Calculations on amorphous indium gallium zinc oxide (In:Ga:Zn = 1:4:1 in atomic ratio) with interstitial hydrogen (average over samples) with HISS + transition-state theory with r2SCAN prefactors (remark: a learned potential made the glass; the activation energy is too high, to judge by measurements) yield a defect diffusivity at 100 °C in charge state +1, as log10(D in cm²/s) of -21.2 and a defect diffusivity at 200 °C in charge state +1, as log10(D in cm²/s) of -17.0.
Calculations on hydrogen interstitial (H_i) in amorphous In-Sn oxide with In:Sn = 5:1 (155-atom cell, configuration 3) with HSE06 + transition-state theory with r2SCAN prefactors (remark: a learned potential made the glass; the activation energy is too high, to judge by measurements on In-Ga-Zn oxides) yield a defect diffusivity at 100 °C in charge state +1, as log10(D in cm²/s) of -19.2, a defect diffusivity at 200 °C in charge state +1, as log10(D in cm²/s) of -15.2, a defect diffusivity at 300 °C in charge state +1, as log10(D in cm²/s) of -12.7 and a defect diffusivity at 400 °C in charge state +1, as log10(D in cm²/s) of -10.9.
Calculations on interstitial H in non-crystalline Ga2O3 (average over samples) with HSE06 + transition-state theory with r2SCAN prefactors (remark: a learned potential made the glass; the activation energy is too high, to judge by measurements) yield a log₁₀(D / cm² s⁻¹) at 100 °C for EF = E_CBM, including trapping at q = -1 of -20.3, a log₁₀(D / cm² s⁻¹) at 200 °C for EF = E_CBM, including trapping at q = -1 of -16.2, a log₁₀(D / cm² s⁻¹) at 300 °C for EF = E_CBM, including trapping at q = -1 of -13.6 and a log₁₀(D / cm² s⁻¹) at 400 °C for EF = E_CBM, including trapping at q = -1 of -11.8.
With HSE06 (relaxed in HSE06) + transition-state theory with r2SCAN prefactors, we obtain for interstitial H in amorphous In-Si oxide (In:Si = 14:1) (152-atom sample no. 6) (remark: a learned potential made the glass; the activation energy is too high, to judge by measurements on In-Ga-Zn oxides) a defect diffusivity at 100 °C in charge state +1, as log10(D in cm²/s) of -18.8, a defect diffusivity at 200 °C in charge state +1, as log10(D in cm²/s) of -15.0, a defect diffusivity at 300 °C in charge state +1, as log10(D in cm²/s) of -12.6 and a defect diffusivity at 400 °C in charge state +1, as log10(D in cm²/s) of -10.9.
With DD-PBE0 + transition-state theory with r2SCAN prefactors, we obtain for V_O defect in amorphous In-Zn oxide, In/Zn = 1/3 (153-atom cell, configuration 1) (remark: a learned potential made the glass; not checked against measurements; corrected for the glass's own relaxation) a defect diffusivity at 100 °C in charge state +2, as log10(D in cm²/s) of -21.0, a defect diffusivity at 200 °C in charge state +2, as log10(D in cm²/s) of -16.7, a defect diffusivity at 300 °C in charge state +2, as log10(D in cm²/s) of -14.0 and a defect diffusivity at 400 °C in charge state +2, as log10(D in cm²/s) of -12.2.
With HSE06 + transition-state theory with r2SCAN prefactors, we obtain for amorphous indium tungsten zinc oxide (In:W:Zn = 3:1:2 in atomic ratio) with interstitial hydrogen (155-atom cell, configuration 4) (remark: a learned potential made the glass; the activation energy is too high, to judge by measurements on In-Ga-Zn oxides) a defect diffusivity at 100 °C in charge state +1, as log10(D in cm²/s) of -22.3, a defect diffusivity at 200 °C in charge state +1, as log10(D in cm²/s) of -18.0, a defect diffusivity at 300 °C in charge state +1, as log10(D in cm²/s) of -15.3 and a defect diffusivity at 400 °C in charge state +1, as log10(D in cm²/s) of -13.3.
Calculations on hydrogen interstitial (H_i) in amorphous In-W oxide with In:W = 14:1 (156-atom cell, configuration 6) with HSE06 (relaxed in HSE06) + transition-state theory with r2SCAN prefactors (remark: a learned potential made the glass; the activation energy is too high, to judge by measurements on In-Ga-Zn oxides; the highest saddle's energy is only estimated) yield a defect diffusivity at 100 °C in charge state +1, as log10(D in cm²/s) of -20.9, a defect diffusivity at 200 °C in charge state +1, as log10(D in cm²/s) of -16.8, a defect diffusivity at 300 °C in charge state +1, as log10(D in cm²/s) of -14.1 and a defect diffusivity at 400 °C in charge state +1, as log10(D in cm²/s) of -12.3.
Calculations on hydrogen interstitial (H_i) in amorphous In-Ga oxide with In:Ga = 1:1 (180-atom cell, configuration 6) with HSE06 (relaxed in HSE06) + transition-state theory with r2SCAN prefactors (remark: a learned potential made the glass; the activation energy is too high, to judge by measurements) yield a defect diffusivity at 100 °C in charge state +1, as log10(D in cm²/s) of -19.8 and a defect diffusivity at 200 °C in charge state +1, as log10(D in cm²/s) of -15.9.
Calculations on hydrogen interstitial (H_i) in amorphous Sn-Zn oxide with Sn:Zn = 1:2 (154-atom cell, configuration 3) with r2SCAN + transition-state theory (remark: a learned potential made the glass; the activation energy is too high, to judge by measurements on In-Ga-Zn oxides) yield a log₁₀(D / cm² s⁻¹) at 100 °C for EF = E_CBM, including trapping at q = -1 of -16.3, a log₁₀(D / cm² s⁻¹) at 200 °C for EF = E_CBM, including trapping at q = -1 of -13.1, a log₁₀(D / cm² s⁻¹) at 300 °C for EF = E_CBM, including trapping at q = -1 of -11.1 and a log₁₀(D / cm² s⁻¹) at 400 °C for EF = E_CBM, including trapping at q = -1 of -9.7.
With HISS + transition-state theory with r2SCAN prefactors, we obtain for oxygen vacancy (V_O) in a-In2O3 (180-atom cell, configuration 1) (remark: a learned potential made the glass; not checked against measurements; corrected for the glass's own relaxation; a lower path may be missing) a defect diffusivity at 100 °C in charge state +2, as log10(D in cm²/s) of -16.2, a defect diffusivity at 200 °C in charge state +2, as log10(D in cm²/s) of -12.9, a defect diffusivity at 300 °C in charge state +2, as log10(D in cm²/s) of -10.8 and a defect diffusivity at 400 °C in charge state +2, as log10(D in cm²/s) of -9.3.
With DD-PBE0 + transition-state theory with r2SCAN prefactors, we obtain for hydrogen interstitial (H_i) in amorphous In-Hf oxide with In:Hf = 5:1 (155-atom cell, configuration 5) (remark: a learned potential made the glass; the activation energy is too high, to judge by measurements on In-Ga-Zn oxides) a defect diffusivity at 100 °C in charge state +1, as log10(D in cm²/s) of -15.1, a defect diffusivity at 200 °C in charge state +1, as log10(D in cm²/s) of -12.2, a defect diffusivity at 300 °C in charge state +1, as log10(D in cm²/s) of -10.4 and a defect diffusivity at 400 °C in charge state +1, as log10(D in cm²/s) of -9.1.
Calculations on amorphous indium hafnium zinc oxide (In:Hf:Zn = 3:1:2 in atomic ratio) with interstitial hydrogen (145-atom cell, configuration 3) with r2SCAN + transition-state theory (remark: a learned potential made the glass; the activation energy is too high, to judge by measurements on In-Ga-Zn oxides) yield a log₁₀(D / cm² s⁻¹) at 100 °C for EF = E_CBM, including trapping at q = -1 of -17.9, a log₁₀(D / cm² s⁻¹) at 200 °C for EF = E_CBM, including trapping at q = -1 of -14.5, a log₁₀(D / cm² s⁻¹) at 300 °C for EF = E_CBM, including trapping at q = -1 of -12.3 and a log₁₀(D / cm² s⁻¹) at 400 °C for EF = E_CBM, including trapping at q = -1 of -10.8.
With HSE06 + transition-state theory with r2SCAN prefactors, we obtain for amorphous indium gallium zinc oxide (In:Ga:Zn = 5:1:3 in atomic ratio) with interstitial hydrogen (average over samples) (remark: a learned potential made the glass; the activation energy is too high, to judge by measurements) a defect diffusivity at 100 °C in charge state +1, as log10(D in cm²/s) of -19.1, a defect diffusivity at 200 °C in charge state +1, as log10(D in cm²/s) of -15.3 and a defect diffusivity at 300 °C in charge state +1, as log10(D in cm²/s) of -12.9.
With HSE06 + transition-state theory with r2SCAN prefactors, we obtain for interstitial H in amorphous In-Al-Zn oxide (In:Al:Zn = 3:1:2) (154-atom sample no. 5) (remark: a learned potential made the glass; the activation energy is too high, to judge by measurements on In-Ga-Zn oxides) a defect diffusivity at 100 °C in charge state +1, as log10(D in cm²/s) of -17.5, a defect diffusivity at 200 °C in charge state +1, as log10(D in cm²/s) of -14.2, a defect diffusivity at 300 °C in charge state +1, as log10(D in cm²/s) of -12.1 and a defect diffusivity at 400 °C in charge state +1, as log10(D in cm²/s) of -10.6.
With HSE06 + transition-state theory with r2SCAN prefactors, we obtain for interstitial H in amorphous Ga-Zn oxide (Ga:Zn = 1:1) (162-atom sample no. 7) (remark: a learned potential made the glass; the activation energy is too high, to judge by measurements) a defect diffusivity at 100 °C in charge state +1, as log10(D in cm²/s) of -17.3, a defect diffusivity at 200 °C in charge state +1, as log10(D in cm²/s) of -14.1, a defect diffusivity at 300 °C in charge state +1, as log10(D in cm²/s) of -12.0 and a defect diffusivity at 400 °C in charge state +1, as log10(D in cm²/s) of -10.6.
With HSE06 (relaxed in HSE06) + transition-state theory with r2SCAN prefactors, we obtain for amorphous indium gallium zinc oxide (In:Ga:Zn = 2:2:1 in atomic ratio) with interstitial hydrogen (average over samples) (remark: a learned potential made the glass; the activation energy is too high, to judge by measurements) a defect diffusivity at 100 °C in charge state +1, as log10(D in cm²/s) of -17.5, a defect diffusivity at 200 °C in charge state +1, as log10(D in cm²/s) of -14.1, a defect diffusivity at 300 °C in charge state +1, as log10(D in cm²/s) of -11.9 and a defect diffusivity at 400 °C in charge state +1, as log10(D in cm²/s) of -10.4.
With HSE06 (relaxed in HSE06) + transition-state theory with r2SCAN prefactors, we obtain for interstitial H in amorphous In-Ga-Sn-Zn oxide (In:Ga:Sn:Zn = 2:1:1:2) (145-atom sample no. 4) (remark: a learned potential made the glass; the activation energy is too high, to judge by measurements on In-Ga-Zn oxides) a defect diffusivity at 100 °C in charge state +1, as log10(D in cm²/s) of -18.3, a defect diffusivity at 200 °C in charge state +1, as log10(D in cm²/s) of -14.8, a defect diffusivity at 300 °C in charge state +1, as log10(D in cm²/s) of -12.4 and a defect diffusivity at 400 °C in charge state +1, as log10(D in cm²/s) of -10.8.